Calculated properties

a (010)-oriented Nb2HfP surface [Cmcm, #63] (14.7 Å film) was studied in PET-OMat-S (machine-learned potential), where its surface formation energy equals 2.14 J/m2.
Within hybrid DFT (HSE06), the (010) surface of In3NP2 [Imm2] (11.9 Å film) is found to have an ionization energy of 5.63 eV.
Substitutional bismuth on the antimony site in AlCdSbSe [R3m, #160] (1 in 16) was studied in hybrid DFT (HSE06), where its computed largest Eg near the Fermi energy equals 1.196 eV and its computed HOMO-LUMO energy gap ΔEHL equals 1.196 eV.
Within DFT-PBEsol, the neutral barium vacancy (site 1 of 2) in NiBa3Sb2O9 [P-3m1, #164] (30-atom cell, from the pure elements) (remark: doubtful) is found to have an E_form of 8.19 eV.